Mg6S2Se3Te [P3m1], P dopant on a S site (site 1 of 2), substitution level 1/6
functional: DFT-PBEsol
lattice constant a: 4.192 Å
lattice constant c: 20.50 Å
mean distance from the doped site to its 4 nearest neighbours: 2.509 Å
change in volume per atom: 0.164 %

NaSnP [P63mc]
functional: TPSS
theoretical smallest direct gap: 1.221 eV

ThCr2Si2-type BaRh2As2 [I4/mmm]
functional: rev-vdW-DF2
volume: 21.8 Å³ per atom

WMoSi4 [C2/m], neutral W-on-Mo antisite, 36 atoms per supercell, pure elements as reference
functional: PET-OMAD-S (machine-learned potential)
formation energy: 0.46 eV

ScGaP2O8 [P-4]
functional: DFT-PBE
volume: 16.6 Å³ per atom

KZn2BO3Cl2 [R32], Se dopant on a Cl site, substitution level 1/8
functional: DFT-PBEsol
net spin moment of the cell: 1.001 μB
largest spin moment on one atom: 0.489 μB

Co3B [Pnma], (100) surface, 7.6 Å film
functional: DFT-PBEsol
density of states within about 0.2 eV of the Fermi level: 0.997 states/eV per atom
spin polarisation near the Fermi level: -60.69 %
largest spin moment on one atom: 1.552 μB

LiFeO2(001) surface [I4_1/amd], 6.1 Å thick
functional: DFT-PBEsol
mean distance to the nearest neighbour: 1.994 Å
distance between the film's outermost nuclei: 4.356 Å
shortest distance between two atoms: 1.991 Å

Cd3ZnS2Se2(010) surface [Cm], 10.3 Å thick
functional: DFT-PBEsol
surface energy: 0.35 J/m²

CsPbBr2Cl [P4/mmm]
functional: PET-OMAD-S (machine-learned potential)
volume: 38.8 Å³ per atom

LaYZr2O7 [Imma]
functional: PW91
remark: doubtful
hole mass (harmonic mean over directions): 0.879 m_e

NbMoAs2 [P-6m2], (11-20) surface, 6.3 Å film
functional: DFT-PBEsol
density of states within about 0.2 eV of the Fermi level: 0.538 states/eV per atom

CoTe2 [Pnnm], neutral H interstitial, simulation box of 24 atoms
functional: DFT (r2SCAN)
density of states within about 0.4 eV of the Fermi level: 0.743 states/eV per atom

AgCu5I6 [Pm]
functional: SevenNet-0 (machine-learned potential)
bulk modulus: 38 GPa

Ga3Al5P4Sb4 [R3m], neutral Ga-site vacancy (site 2 of 3), simulation box of 48 atoms
functional: DFT-PBE
mean outward shift of the defect site's first shell of neighbours: -0.348 Å
largest shift of a host atom: 0.427 Å

YScSi2O7 [C2], neutral O-site vacancy (site 2 of 4), 33 atoms per supercell, pure elements as reference
functional: DFT (LDA)
remark: doubtful: it includes the strain energy of another functional's geometry
formation energy: 6.63 eV

CsGeBr2Cl [Cm]
functional: DFT (r2SCAN)
shortest distance between two atoms: 2.339 Å

ZnCdSeS [Pm]
functional: PET-OMat-S (machine-learned potential)
formation energy: -0.68 eV per atom

Y2ScGaN4(11-20) surface [R3m], 8.2 Å thick
functional: r2SCAN+rVV10
theoretical band gap: 0.98 eV

theta-Al2O3, neutral O-site vacancy (site 3 of 3), simulation box of 30 atoms
functional: DFT-PBEsol
theoretical widest gap near the Fermi level: 3.431 eV
theoretical gap between filled and empty levels: 3.431 eV
measured: undoped Al2O3 (θ, C2/m): band gap = 7.4 eV

GaAl2N3 [P3m1], neutral N-site vacancy (next to 1 Al and 3 Ga), 24 atoms per supercell, pure elements as reference
functional: DFT-PBE
remark: doubtful: it includes the strain energy of another functional's geometry
formation energy: 3.38 eV

beta-PbF2
functional: DFT-PBEsol
theoretical smallest direct gap: 4.454 eV
measured: band gap = 5.0 eV (CaF2 type, approximate)

In2GaSb3 [P3m1], Sn dopant on a Ga site, substitution level 1/4
functional: DFT-PBEsol
substitution energy: 0.54 eV

antifluorite K2O [Fm-3m], (110) surface, 11.2 Å film
functional: hybrid DFT (HSE06)
theoretical band gap: 1.99 eV

GeSi8C3 [P3m1], neutral Si-site vacancy (site 6 of 8), 36 atoms per supercell, pure elements as reference
functional: DFT (LDA)
remark: doubtful: it includes the strain energy of another functional's geometry
formation energy: -1.05 eV

InGaPAs [R3m], (11-20) surface, 4.1 Å film
functional: revPBE+D3(BJ)
electron affinity: 3.49 eV

Mg3ZnO4 [P4/mmm], neutral O-site vacancy (site 3 of 3), (001) biaxial strain ε = +1.6%, 32-atom cell, relative to the pure elements
functional: DFT-PBE
formation energy: 5.26 eV

zincblende SnC(110) surface, hydrogen-terminated film, 10.7 Å thick
functional: WC
remark: doubtful: it includes the strain energy of another functional's geometry
surface energy relative to the bulk and H2 molecules: -0.302 J/m²

Mo4ReS10 [Cm], 2D sheet, thickness of 2 layers
functional: PBE+D3(BJ)
work function: 4.23 eV

α-Zr(11-20) surface, 9.7 Å thick
functional: DFT-PBE
surface energy: 1.65 J/m²
measured: Zr (α (hcp), P63/mmc): mean surface energy = 1.9 J/m²

monoclinic Cr5Te8
functional: DFT (r2SCAN)
remark: doubtful: it includes the strain energy of another functional's geometry
formation energy: -0.42 eV per atom

ZnGePAs [R3m], (11-20) surface, 3.9 Å film
functional: DFT-PBEsol
theoretical band gap: 1.11 eV